LDA run on hexagonal LaPtIn (space group P-62m), Pb substituting for In, 16.7% Pb finished: DOS within ~0.4 eV of EF = 0.635 states/eV per atom
vdW-DF-cx run on orthorhombic CaGa (100) (space group Cmcm), 5.9 Å film finished: calculated band gap Eg = 0.00 eV
MS2 run on trigonal Ga2AlP3 (11-20) (space group P3m1), 5.7 Å film (remark: doubtful: it includes the strain energy of another functional's geometry) finished: specific surface energy = 0.99 J m-2
PET-OMAD-S (machine-learned potential) run on orthorhombic HfO2 (001) (space group Pbca), 10.1 Å film finished: specific surface energy = 1.72 J m-2
LDA run on cubic AgInCr4Se8 (space group F-43m) finished: maximum site-projected spin moment = 3.273 μ_B
LDA run on Au3AgIn (space group P3m1), (11-20) surface, 6.9 Å film finished: DOS within ~0.2 eV of EF = 0.396 states/eV per atom
PBEsol run on Sn2CGe (space group P63mc), (10-10) surface, 16.9 Å film finished: work function φ = 4.63 eV
PBE run on rutile SnO2 (001) (space group P4_2/mnm), 8.1 Å film finished: ionization energy = 6.44 eV; vs measured: SnO2 (P42/mnm): ionisation energy 7.9 eV
PBEsol run on MgZnSe2, (11-20) film, about 8 Å thick, with Te for the outermost Se finished: electron affinity χ = 3.61 eV
PW91 run on tetragonal MgHfN2 (space group I-42d), In substituting for Hf, 1 in 8 finished: total spin magnetic moment of the cell = 0.990 μ_B, maximum site-projected spin moment = 0.159 μ_B
PBE run on orthorhombic MnCoP (010) (space group Pnma), 3.4 Å film finished: DOS within ~0.2 eV of EF = 0.908 states/eV per atom, spin polarisation in the vicinity of the Fermi level = -16.41 %, maximum site-projected spin moment = 3.052 μ_B
PBEsol run on orthorhombic MoB4 (space group Immm), Zn substituting for B, 1 in 20 finished: DOS within ~0.4 eV of EF = 0.149 states/eV per atom
PBE run on trigonal WMoSe2Te2 (space group P3m1), neutral vacancy on the Mo sublattice, 24-atom cell, from the pure elements (remark: doubtful: it includes the strain energy of another functional's geometry) finished: formation enthalpy = 3.45 eV
r²SCAN run on orthorhombic AlBN2 (010) (space group Pmc2_1), 10.1 Å film finished: avg. NN distance rNN = 1.656 Å, distance between the top and bottom atomic planes of the slab = 8.132 Å, minimum interatomic distance = 1.558 Å
optB86b-vdW run on Al8Te4Se3S, 2D sheet (remark: doubtful) finished: ionization energy = 5.40 eV
PW91 run on orthorhombic FeCoAs2 (space group Pmn2_1) (remark: doubtful) finished: DOS within ~0.2 eV of EF = 0.350 states/eV per atom
HSE06@PBE run on monoclinic HfZrS4 (space group P2/m), 2D sheet, 1 layer finished: calculated band gap Eg = 2.05 eV
LDA run on BeZn2S3 (space group P3m1), neutral Zn vacancy (site 1 of 2), 24-atom cell finished: calculated largest Eg near the Fermi energy = 2.781 eV, calculated gap between the highest occupied and lowest unoccupied levels = 0.000 eV
PBE+D3(BJ) run on γ-GaSe, neutral vacancy on the Se sublattice (site 2 of 2), 52-atom cell, Se-rich finished: formation enthalpy = 2.70 eV
r²SCAN run on monoclinic VNbAs2Cl2 (space group P2/m) finished: DOS within ~0.4 eV of EF = 0.337 states/eV per atom, maximum site-projected spin moment = 1.875 μ_B
PBE0@PBE run on CuPt-ordered Ga2PAs (11-20), 3.9 Å film finished: electron affinity χ = 3.12 eV
PBE+D3(BJ) run on orthorhombic Al3InSb2Bi2 (space group Fmm2) finished: atomic volume = 26.8 A^3/atom
LDA run on trigonal SnSSe (space group P3m1) finished: electron effective mass m* = 0.28 mₑ
PBEsol run on Ba2SnTiO6 (space group Fm-3m) finished: calculated largest Eg near the Fermi energy = 2.776 eV, calculated gap between the highest occupied and lowest unoccupied levels = 2.776 eV